DFT results

CsLiS in P2₁/m by HSE06 => lattice constant a 5.229 Å, lattice constant b 5.249 Å, lattice constant c 8.167 Å, density 2.689 g/cm³, mean distance to the nearest neighbour 2.626 Å, mean distance from S to its 2 nearest neighbours 2.212 Å